Computed values

According to SCAN, SiC (Cm, no. 8) has an average DOS within approximately ±0.4 eV of the Fermi level of 0.163 states/eV per atom.
According to HSE06, Y4Co2Sn5 (C2/m, no. 12) has an average DOS within approximately ±0.4 eV of the Fermi level of 0.429 states/eV per atom.
According to r2SCAN+D3(BJ)-ATM, Ta3VO8 (I-42m, no. 121) has an average DOS within approximately ±0.4 eV of the Fermi level of 0.331 states/eV per atom, a spin polarisation near the Fermi level of 96.65 % and a largest on-site spin moment of 2.063 Bohr magnetons.
At the PBEsol level, ZrRuSi (Pnma, no. 62) (keeping the TiRuSi lattice) shows an average DOS within approximately ±0.4 eV of the Fermi level of 0.519 states/eV per atom.
At the HSE06 level, LuPd3Au (P1, no. 1) shows an average DOS within approximately ±0.4 eV of the Fermi level of 0.381 states/eV per atom.
According to r2SCAN+rVV10, ScMnGe (Pnma, no. 62) (remark: not the ground state) has an average DOS within approximately ±0.4 eV of the Fermi level of 0.626 states/eV per atom, a spin polarisation near the Fermi level of -33.80 % and a largest on-site spin moment of 3.832 Bohr magnetons.
At the PBEsol level, ScPd (Cmmm, no. 65) (remark: doubtful: it relaxed to a cell whose proportions differ from the given one's by over 8%) shows an average DOS within approximately ±0.4 eV of the Fermi level of 0.722 states/eV per atom.
According to r2SCAN, NbVMo4 (P21/m, no. 11) (+1.2% isotropic strain within the (001) plane) has an average DOS within approximately ±0.4 eV of the Fermi level of 0.561 states/eV per atom, an energy relative to the unstrained structure of 4.974 meV per atom and a mean in-plane stress σ∥ (positive = tensile) of 4.386 GPa.
According to PBEsol, Ti3VAl2N2 (P-6m2, no. 187) has an average DOS within approximately ±0.4 eV of the Fermi level of 0.498 states/eV per atom and an energy relative to the ordered P3m1 structure of 0.178 meV per atom.
According to LDA, Ta2Au9Ni (P4/mmm, no. 123) has an average DOS within approximately ±0.4 eV of the Fermi level of 1.118 states/eV per atom.
According to rMS-RPBEl, TaNb2Ni2Al7 (Cm, no. 8) (pressure: 4 GPa) has an average DOS within approximately ±0.4 eV of the Fermi level of 0.580 states/eV per atom.
At the PBEsol level, ZrMn6AlIn3Sn2 (P-6m2) (spins ferromagnetic) shows an average DOS within approximately ±0.4 eV of the Fermi level of 0.937 states/eV per atom, a spin polarisation near the Fermi level of 0.41 % and a largest on-site spin moment of 2.212 Bohr magnetons.